DFT results

Formula, Symmetry, System, Functional, Remark, Result
AlGaInSb3, "Pm, monoclinic", -, HSE, doubtful: it includes the strain energy of another functional's geometry, energy relative to the I4mm order -2.226 meV/atom
CoV2, "I4/mcm, tetragonal", -, GGA-PBEsol, -, density of states within about 0.2 eV of the Fermi level 1.108 states/eV per atom; shear modulus (Hill average) 71.32 GPa; Young's modulus (Hill average) 193.5 GPa; elastic constant C11 325.3 GPa; elastic constant C12 191.6 GPa; elastic constant C13 147.6 GPa
RuFeK2O6, "R3m, rhombohedral", -1.5% axial strain in the [0001] direction, r²SCAN, -, lattice constant a 5.229 Å; lattice constant c 16.98 Å; density 4.103 g/cm³; mean distance to the nearest neighbour 2.065 Å; shortest distance from Fe to its first shell of neighbours 1.877 Å; longest distance from Fe to its first shell of neighbours 1.879 Å
Al2PAs, P-4m2, -, GGA-PBEsol, -, volume 21.7 Å³/atom
Gd6UO12, R-3, -, r2SCANh, -, computed band gap 2.75 eV
ZrCdF6, "P-31c, trigonal", "(0001) biaxial strain, ε = -1%", CAM-B3LYP, -, computed smallest direct gap 11.35 eV
Al2PtSr, "P21/m, monoclinic", -, PET-OMat-S (machine-learned potential), -, elastic Debye temperature 270.2 K
PbAl2S4, I422, -, r²SCAN, -, energy of formation -1.12 eV/atom
AlHfS2, "R-3m, rhombohedral", at the lattice parameters of HfInS2, LDA, -, computed band gap 0.00 eV
Mn2BaPSb, "I4mm, tetragonal", FM spin arrangement, r²SCAN, -, density of states within about 0.4 eV of the Fermi level 0.619 states/eV per atom; spin polarisation near the Fermi level -12.09 %; largest spin moment on one atom 2.317 μB
CuCo7Ta3W, "P3m1, trigonal", -, PET-OMat-S (machine-learned potential), without LO-TO splitting, top optical phonon 367 cm-1
CO2, "Pnma, orthorhombic", -, HSE06+D3(BJ), -, computed band gap 8.45 eV